According to PBE0-D3(BJ)//ωB97X-D3(BJ), the gas-phase ion-pair formation e⁻ + B(tBu)Cl2 → B(tBu)Cl⁺ + Cl⁻ + e⁻ (remark: not checked against measurements) has a 0 K thermochemical threshold energy of 8.06 eV.
According to B3LYP-D4/C-PCM with no outer waters, aqueous [Zr(OH)(H2O)6]³⁺ (pentagonal bipyramidal, singlet) has a d(O–H) of the most positively charged hydrogen of 0.974 Å, a vibrational zero-point energy of 420.7 kJ mol⁻¹ and a ligancy of Zr of 7.
At the rev-vdW-DF2//r2SCAN+rVV10 level, the reaction MoF6 → MoF5* + F* at a full inhibitor layer of ethanol (bound by EtOH + OH* → C2H5O* + H2O; 3.4 per nm²) on amorphous SiO2 with 4.1×10¹⁴ OH/cm² (1.45 nm² cell) (remark: not checked against measurements; one patch of a glass that a learned potential made; the slab has a lower form) shows an energy of the transition state with respect to the separated reactants of 0.56 eV, a transition-state energy relative to the adsorbed state of 0.86 eV and an energy of the adsorbed products relative to the separated reactants of 0.07 eV.
According to r2SCAN+rVV10, the reaction [C4H7O]H* + RuO4 → [C4H7O]ORuO2(OH)* at a full inhibitor layer of butanal (bound by butanal → C4H8O*; 0.9 per nm²) on a-Si3N4 surface bearing 4.3 NH2 groups and 4.3 NH groups per nm² (1.16 nm² cell) (remark: not checked against measurements; its edge-sharing tetrahedra may be unusually reactive; one patch of a glass that a learned potential made; the slab has a lower form) has an energy of the transition state with respect to the separated reactants of -0.15 eV, a transition-state energy relative to the adsorbed state of 0.65 eV and an energy of the adsorbed products relative to the separated reactants of -2.09 eV.
At the HSE06+rVV10 on r2SCAN+rVV10 geometries level, Cr adatom on a free-standing 1T-ZrS2 monolayer containing a single top-layer S vacancy (where it lands from above, in a periodic sheet of 47 atoms) shows a HOMO energy relative to the vacuum level on the atom's side of -5.14 eV and a lowest unoccupied molecular orbital (LUMO) energy with respect to the vacuum on the atom's side of the sheet of -4.67 eV.
According to DD-RSH-CAM, the N_{As} defect in zinc-blende aluminium arsenide has a sole stable charge state of 0.00 e.
At the ωB97M-V//ωB97X-D3(BJ) level, a gas-phase ligand-exchange intermediate (reactants RhCl(CO)2 + AlH(CH3)2, products RhH(CO)2 + Al(CH3)2Cl) (singlet, with both the old and the new bonds) (remark: not checked against measurements) shows a H − H(separated reactants) at 298 K of -247.1 kJ mol⁻¹.
At the DFT-r2SCAN level, the 10 O atoms (those within 4 Å of the defect) at interstitial H (charge -1; as H on metal; nearest metals Zn at 1.6 Å, In at 1.9 Å, Zn at 2.9 Å, In at 3.1 Å and Ga at 3.2 Å) in amorphous phase of InGaZnO4 (270 K/ps quench) (remark: not checked against measurements; a learned potential made the glass; usually not the lowest form at this charge; without the cell's charged background, about 0.2 eV higher per unit of positive charge) shows a mean initial-state ΔE_B(O 1s) relative to the same atoms with no defect of -0.11 eV.